First-principles data

| compound | symmetry | theory | result |
|---|---|---|---|
| tetragonal Ca2NpF8 | No. 139 | r2SCAN | sizes of spin moments (with spin-orbit coupling, Np) 2.52 μB; net spin moment (with spin-orbit coupling) 2.88 μB per formula unit |
| ScNi4Pt | F-43m | r2SCAN | sizes of spin moments (with spin-orbit coupling, Ni) 0.49 μB; sizes of spin moments (with spin-orbit coupling, Pt) 0.15 μB; net spin moment (with spin-orbit coupling) 1.71 μB per formula unit |